Computed values

## RuNb7 in Im-3m, cubic
HISS results
volume: 17.1 Å³/atom

## zinc metastannate in R32, rhombohedral
DFT (PBEsol) results
mean electron mass: 0.19 m_e

## MgNa2I4 in Cmmm, orthorhombic
rMGGAC results
hole mass (harmonic mean over directions): 0.905 m_e

## ZrSi3S8 in P2/m, monoclinic
rVV10 results
energy relative to the P-3m1 order: -24.44 meV/atom

## Ge3Si2C in P3m1, -2% biaxial strain in the (10-10) plane
r2SCAN meta-GGA results
volume: 17.7 Å³/atom

## HgCu2GeS4 in Pmn21, orthorhombic, under 12 GPa pressure
DFT (PBEsol) results
onset of strong absorption (10 per μm): 2.091 eV
reflectance at 589 nm: 32.35 %
refractive index at 589 nm: 3.568
extinction coefficient at 589 nm: 0.480
refractive index at 193 nm: 2.191
extinction coefficient at 193 nm: 1.836

## HfWS4 in C2/m
r2SCAN+D3(BJ) results
density: 6.880 g/cm³
mean distance to the nearest neighbour: 2.448 Å
lattice constant a: 13.13 Å
lattice constant b: 3.398 Å
lattice constant c: 5.917 Å
β of the conventional cell: 116.2 °

## TiSn2Te6 in C2/m, monoclinic
HSE06+D3(BJ) results
remark: doubtful: it includes the strain energy of another functional's geometry
energy of formation: -0.30 eV/atom

## AlInCu2O4 in P2/m, monoclinic
r2SCAN meta-GGA results
hole mass (harmonic mean over directions): 1.181 m_e

## ReNbSe2Te2 in P-6m2, hexagonal
rev-vdW-DF2 results
energy of formation: -0.24 eV/atom

## TaAu3Se4 in Ima2, orthorhombic
r2SCAN meta-GGA results
volume: 25.3 Å³/atom

## ZnAl5Sr4 in Amm2, orthorhombic
rMS-RPBEl results
density of states within about 0.2 eV of the Fermi level: 0.652 states/eV per atom